DFT results

According to PBEsol, neutral antisite magnesium on the scandium sublattice (13-fold site) in Mg3Sc4Cu intermetallic in No. 123 (32-atom cell, from the pure elements) has a formation energy of 0.16 eV. According to HSE06, a neutral vacant platinum site in ScHf2Pt2 intermetallic in No. 127 (30-atom cell, from the pure elements) (remark: doubtful: it includes the strain energy of another functional's geometry) has a formation energy of 3.58 eV. At the r²SCAN level, a neutral vacant zirconium site (next to 3 C and 3 N) in NbZr3C2N2 in No. 187 (32-atom cell, from the pure elements) shows a formation energy of 5.55 eV. According to HSE06, neutral antisite tellurium on the selenium sublattice in Pb2SeTe in No. 129 (32-atom cell, from the pure elements) (remark: doubtful: it includes the strain energy of another functional's geometry) has a formation energy of 0.22 eV. According to SevenNet-l3i5 (machine-learned potential), a neutral vacant zinc site (next to 2 Ta and 10 Zn) in TaZn7 intermetallic in No. 225 (32-atom cell, Ta-rich) has a formation energy of 0.13 eV. At the optB88-vdW level, a neutral Pt-on-Au antisite in Sc3Pt2Au in P4/mmm (24-atom cell, from the pure elements) (remark: doubtful: it includes the strain energy of another functional's geometry) shows a formation energy of -0.73 eV. At the PBEsol level, a neutral vacant phosphorus site in Sr4SbP2 in No. 122 (28-atom cell, from the pure elements) shows a formation energy of 0.30 eV. At the r2SCAN+SOC level, a neutral Zn vacancy (site 1 of 2) in BaSr3Zn2 in C2/m (36-atom cell, from the pure elements) (remark: doubtful: it includes the strain energy of another functional's geometry) shows a formation energy of 0.67 eV. At the PBEsol level, a neutral vacant oxygen site in RaPdO2 (radium palladium oxide) in No. 63 (32-atom cell, from the pure elements) shows a formation energy of 2.60 eV. According to r²SCAN, a neutral Mg vacancy (next to 2 Hf and 10 Mg) in CaMg14Hf in P-6m2 (32-atom cell, from the pure elements) has a formation energy of 1.55 eV. According to r2SCAN+D3(BJ), neutral antisite tantalum on the niobium sublattice (site 2 of 2) in TaNb2WS8 (tantalum niobium tungsten sulfide) in No. 160 (36-atom cell, from the pure elements) has a formation energy of -0.01 eV. According to GAM, a neutral Ca vacancy in CaMn2NAs in Cmcm (30-atom cell, from the pure elements) (remark: doubtful: it includes the strain energy of another functional's geometry) has a formation energy of 2.92 eV. At the r2SCAN+SOC level, a neutral vacant scandium site in Sc3TlB (scandium thallium boride) in No. 221 (35-atom cell, from the pure elements) (remark: doubtful: it includes the strain energy of another functional's geometry) shows a formation energy of 3.86 eV. At the HSE06 level, a neutral P-on-As antisite (site 2 of 4) in Al2PAs in R3m (48-atom cell, from the pure elements) (remark: doubtful: it includes the strain energy of another functional's geometry) shows a formation energy of -0.20 eV. According to PET-MAD-S 1.6 (machine-learned potential), neutral antisite indium on the zinc sublattice (site 2 of 2) in MgRh4Zn2In intermetallic in No. 123 (32-atom cell, from the pure elements) has a formation energy of -0.20 eV. According to SevenNet-l3i5 (machine-learned potential), neutral antisite palladium on the gold sublattice (next to 4 Au and 8 Pd) in Pd3Au4 intermetallic in No. 71 (35-atom cell, Au-rich) has a formation energy of 0.41 eV. According to r²SCAN, a neutral vacant magnesium site (site 1 of 7) in Mg14NiSn intermetallic in No. 38 (32-atom cell, from the pure elements) has a formation energy of 0.88 eV. At the PBEsol level, neutral antisite aluminum on the niobium sublattice (site 1 of 2) in Al4Nb3C6 (aluminum niobium carbide) in No. 166 (52-atom cell, from the pure elements) shows a formation energy of 2.33 eV. At the r²SCAN level, a neutral Cl vacancy in CsLiTeCl6 in P312 (27-atom cell, from the pure elements) shows a formation energy of 1.89 eV. According to HSE06, a neutral vacant silver site in Mg8YAg4 intermetallic in No. 12 (26-atom cell, from the pure elements) (remark: doubtful: it includes the strain energy of another functional's geometry) has a formation energy of 1.30 eV. According to PET-OMat-S (machine-learned potential), a neutral vacant ruthenium site (next to 9 Al, 1 Ni and 4 Ru) in Ru2NiAgAl6 intermetallic in No. 38 (30-atom cell, from the pure elements) has a formation energy of 1.96 eV. According to LDA, a neutral vacant cesium site in CsKNa2Te2 (cesium potassium sodium telluride) in No. 99 (24-atom cell, from the pure elements) (remark: doubtful: it includes the strain energy of another functional's geometry) has a formation energy of 3.13 eV. At the optPBE-vdW level, a neutral vacant germanium site in V6WGe (vanadium tungsten germanide) in No. 200 (32-atom cell, from the pure elements) (remark: doubtful: it includes the strain energy of another functional's geometry) shows a formation energy of 4.41 eV. At the PET-MAD-S 1.6 (machine-learned potential) level, neutral antisite aluminum on the molybdenum sublattice in TiMoAl6 intermetallic in No. 123 (32-atom cell, from the pure elements) shows a formation energy of 1.83 eV. According to HSE06, neutral antisite aluminum on the calcium sublattice (13-fold site) in Ca3Ga4Al2 intermetallic in No. 12 (27-atom cell, from the pure elements) (remark: doubtful: it includes the strain energy of another functional's geometry) has a formation energy of 1.92 eV. At the r2SCAN+SOC level, neutral antisite palladium on the tantalum sublattice in TaPdCu4 intermetallic in No. 216 (24-atom cell, from the pure elements) shows a formation energy of 0.28 eV. At the r²SCAN level, a neutral native lanthanum interstitial in La2Pt3Zn4In intermetallic in No. 115 (30-atom cell, from the pure elements) shows a formation energy of 3.21 eV. According to HSE06+D3(BJ), neutral antisite sulfur on the gallium sublattice in Mg2Ga2S5 (magnesium gallium sulfide) in No. 164 (36-atom cell, from the pure elements) (remark: doubtful: it includes the strain energy of another functional's geometry) has a formation energy of 4.08 eV. At the HSE06 level, neutral antisite silver on the palladium sublattice in La3Pd2Ag intermetallic in No. 167 (24-atom cell, from the pure elements) (remark: doubtful: it includes the strain energy of another functional's geometry) shows a formation energy of 1.57 eV. At the PBEsol level, a neutral vacant carbon site in Ti3GaC (titanium gallium carbide) in No. 65 (30-atom cell, from the pure elements) shows a formation energy of 2.46 eV. At the mBEEF level, a neutral Sc vacancy (site 3 of 3) in Y2Sc3InN6 in C2 (36-atom cell, from the pure elements) (remark: doubtful: it includes the strain energy of another functional's geometry) shows a formation energy of 9.40 eV. According to HSE06, a neutral vacant nitrogen site (site 6 of 8) in Y2Sc5InN8 (yttrium scandium indium nitride) in No. 160 (48-atom cell, from the pure elements) (remark: doubtful: it includes the strain energy of another functional's geometry) has a formation energy of 2.19 eV.